## AlMn$_{3}$Nb$_{2}$ (P6$_{3}$/mmc), (20$\bar{2}$1) surface plane
DFT (r2SCAN) results
surface energy: 2.28 J/m2

## chalcopyrite zinc silicon arsenide (I$\bar{4}$2d), temperature: 300, grain: 20, mass of: Zn, mass: 24.3
Boltzmann equation in r2SCAN+rVV10, with Zn's mass set to 24.3 results
off-diagonal share of the phonon thermal conductivity at 300 K from r2SCAN Boltzmann transport with one atomic species assigned a different mass: 0.00 %
four-phonon contribution to the total scattering rate of heat-carrying phonons at 300 K with one element's mass modified (BTE, r2SCAN): 13.0 %
Λ$_{50}$ at 300 K (phonon BTE, r2SCAN, mass of one element changed): 554.1 nm
BTE-calculated LTC along the a axis at 300 K using r2SCAN with one element assigned a different mass: 53.39 W m-1 K-1
phonon thermal conductivity along the b axis at T = 300 K from r²SCAN Boltzmann transport calculations with the mass of one atomic species modified: 53.39 W m-1 K-1
κ$_{L}$ along c at 300 K (r2SCAN BTE, mass of one atomic species changed): 51.39 W m-1 K-1

## bismuth oxide (P$\bar{4}$2$_{1}$c)
r2SCANh results
calculated bandgap: 2.79 eV
expt.: band gap = 2.58 eV (β, tetragonal)

## In$_{2}$S$_{6}$Zn$_{3}$ (R3)
r2SCAN+rVV10 results
magnetic moment per atom: 0.00 μ_B/atom

## Bi$_{3}$Mo$_{2}$O$_{12}$Sb (P1)
Boltzmann equation in r2SCAN results
fractional contribution of intermode tunnelling to κ$_{ph}$ at T = 300 K from the phonon Boltzmann equation in r2SCAN: 36.23 %
lattice thermal conductivity anisotropy ratio κ$_{max}$/κ$_{min}$ at 300 K (BTE, r2SCAN): 1.64
smallest eigenvalue of the κ$_{L}$ tensor at 300 K (r2SCAN-BTE): 1.07 W m-1 K-1
average phonon broadening relative to mode frequency at 300 K from the BTE with the r2SCAN functional: 4.71 %
lattice thermal conductivity (κ$_{xx}$ + κ$_{yy}$ + κ$_{zz}$)/3 at 300 K (r2SCAN, BTE): 1.48 W m-1 K-1

## Pd$_{13}$Te$_{2}$ (P$\bar{1}$)
DFT (r2SCAN) results
theoretical density: 11.43 g/cc
energy above the convex hull of competing phases: 19 meV/atom
E$_{coh}$ per atom: 4.00 eV per atom
N(E$_{F}$): 0.65 per eV per atom

## O$_{7}$Sr$_{3}$Zr$_{2}$ (I4/mmm)
DFT (r2SCAN) results
formation energy: -3.45 eV per atom

## GeO$_{5}$SnSr (C2/c), (100) surface plane
r2SCAN+rVV10 results
surface energy: 0.86 J/m2

## Cd$_{2}$Hg$_{2}$MgTe$_{5}$ (I$\bar{4}$m2)
DFT (r2SCAN) results
theoretical density: 6.11 g/cc
energy above the convex hull of competing phases: 4 meV/atom
E$_{coh}$ per atom: 2.13 eV per atom

## Au$_{2}$O$_{11}$Ta$_{4}$ (Cc)
r2SCAN with the gap of HSE06, with independent particles results
k (film, λ = 633 nm): 0.00
real part of the film's complex refractive index at 633 nm: 2.44

## ScZr4N (C2/c)
DFT (r2SCAN) results
√⟨v_F²⟩: 1.74 10⁵ m/s
a-axis plasma frequency: 2.10 eV
ω$_{p}$,b: 1.92 eV
plasma frequency ω$_{p}$ along c: 2.11 eV

## Rb$_{2}$S$_{3}$Si (C2/m)
Boltzmann equation in r2SCAN results
fractional contribution of intermode tunnelling to κ$_{ph}$ at T = 300 K from the phonon Boltzmann equation in r2SCAN: 22.69 %
lattice thermal conductivity anisotropy ratio κ$_{max}$/κ$_{min}$ at 300 K (BTE, r2SCAN): 1.40
smallest eigenvalue of the κ$_{L}$ tensor at 300 K (r2SCAN-BTE): 0.53 W m-1 K-1
average phonon broadening relative to mode frequency at 300 K from the BTE with the r2SCAN functional: 6.25 %
lattice thermal conductivity (κ$_{xx}$ + κ$_{yy}$ + κ$_{zz}$)/3 at 300 K (r2SCAN, BTE): 0.63 W m-1 K-1